Calculations on the zinc vacancy paired with aluminum on the zinc site (VZn–AlZn) in InGaZnO4 in P2/m, #10 (Ga and Zn ordered in rows, charge 0, spin 1/2, about C1 symmetry, nucleus: In with 6 O at 2.10 to 2.28 Å, 4.62 Å from the atom with the most spin) with HSE06 (remark: this charge is never the stable one; the isotropic part lacks core polarization) yield a ¹¹⁵In HFC tensor principal value closest to zero of -14.2 MHz, a ¹¹⁵In A-tensor principal component (middle in magnitude) of -15.4 MHz and a largest-magnitude principal value of the ¹¹⁵In hyperfine tensor of -15.5 MHz.

Calculations on the reaction MoCl5(g) + 5/2 CH3CH2OH(g) → Mo(s) + 5/2 CH3CHO(g) + 5 HCl(g) with r²SCAN+rVV10//rev-vdW-DF2 (remark: this method missed its lab check, putting depositions too far uphill) yield a reaction energy from total electronic energies of 3.34 eV, a reaction free energy at 200 °C with each gas at 1 bar of 0.06 eV, a reaction free energy at 300 °C with each gas at 1 bar of -0.48 eV and a reaction free energy at 400 °C with each gas at 1 bar of -1.03 eV.

With r2SCAN, we obtain for titanium on the hafnium site paired with carbon on the oxygen site (TiHf–CO) in ferroelectric orthorhombic HfO2 (most stable configuration of each charge state) (remark: the pair may not be bound; its two charges lie on unlike sites or axes; not checked against measurements) a charge-state transition level (−2/−3) referenced to the VBM of 4.38 eV, a shift per unit pressure of the (-2/-3) defect level measured from the valence band edge, ET − EV of 40 meV/GPa and a pressure derivative of the (-2/-3) level depth below the conduction-band minimum of -29 meV/GPa.

With transition-state theory on rev-vdW-DF2//r²SCAN+rVV10, we obtain for the reaction Ru(tmm)(CO)3 → C7H5O3Ru* + H* (by C-H scission; Ru(tmm)(CO)3 = tricarbonyl(trimethylenemethane)ruthenium) at a full inhibitor layer of 1,2,4-triazole (bound by triazole → C2H3N3*; 3.8 per nm²), less one molecule per cell, on clean Ru(0001) (supercell area 1.57 nm², p_gas = 10 Pa) (remark: not checked against measurements; from a constrained structure, not a true saddle; the inhibitors move aside, over an unknown barrier; the top may be a constrained point on the way into the layer; with estimated vibrations) a lg(k/s⁻¹) for the reaction starting from the adsorbed state, 250 °C of 12.8, a log10(k_−1/s⁻¹) for the reverse step at 250 °C of 3.7 and a log10 of the reaction probability at 250 °C of -0.1.